beta-magnesium pyrophosphate(111̄), terminated by a half-occupied layer of O over a half-occupied layer of O and P, from the bulk band edges by r2SCAN meta-GGA => IP 9.26 eV
monoclinic copper selenate(001) [P2₁/m], terminated by O (out of SeO) over Se (out of SeO) and 2 O, from the bulk band edges by HSE06 hybrid DFT => IP 10.66 eV
cubic perovskite CsCdF3 [Pm-3m], (100) surface, ending in CsF over CdF2, from the bulk band edges by r2SCAN meta-GGA => IP 5.94 eV
MgCdSi2P4 [I-4], (110) surface, ending in P over MgSi, from the bulk band edges by r2SCAN meta-GGA => IP 5.57 eV
monoclinic Ba₂GeSe₄(001) [P2₁/m], terminated by Ba over Se, from the bulk band edges by HSE06 hybrid DFT => IP 4.47 eV
BaCuTeF [P4/nmm], (100) surface, ending in BaCuTeF over BaCuTeF, from the bulk band edges by HSE06 hybrid DFT => IP 3.81 eV
monoclinic ZnMg₃O₄(111̄) [Cm], terminated by MgZnO₂ over Mg₂O₂, from the bulk band edges by HSE06 hybrid DFT => IP 6.92 eV
tetragonal CdBaSbF(102) [P4/nmm], terminated by CdF over Sb, from the bulk band edges by HSE06 hybrid DFT => IP 3.71 eV
rhombohedral PrTlTe₂(101̄10) [R3̄m], terminated by Te over TlPr, from the bulk band edges by HSE06 hybrid DFT (remark: 4f levels left out) => IP 4.36 eV
tetragonal AlAgGeO₄(112) [I4̄], terminated by a half-occupied layer of O over 2 O and AgAlGe, from the bulk band edges by HSE06 hybrid DFT => IP 8.24 eV
Ba4Ti3O10 [Fmm2], (120) surface, ending in half a plane of O over BaO, Ti, half a plane of O, BaO, 2 O, Ti, half a plane of O and BaO, from the bulk band edges by r2SCAN meta-GGA => IP 5.25 eV
monoclinic bismuth disulfide(001) [P2₁], terminated by Bi over S, from the bulk band edges by HSE06 hybrid DFT => IP 5.34 eV
tetragonal In₂CuAgS₄(102) [I4̄], terminated by AgCuIn₂S₃ over S, from the bulk band edges by r2SCAN meta-GGA => IP 5.45 eV
monoclinic NiZnP₄O₁₂(001) [C2/c], terminated by O over O and O, from the bulk band edges by HSE06 hybrid DFT => IP 10.08 eV
monoclinic strontium aluminate(001) [C2], terminated by Sr over O, from the bulk band edges by r2SCAN meta-GGA => IP 6.24 eV
rock-salt BaO [Fm-3m], (110) surface, ending in half a plane of BaO over BaO, from the bulk band edges by r2SCAN meta-GGA => IP 3.18 eV [experiment: BaO (Fm-3m): ionisation energy 5 eV (photoemission threshold)]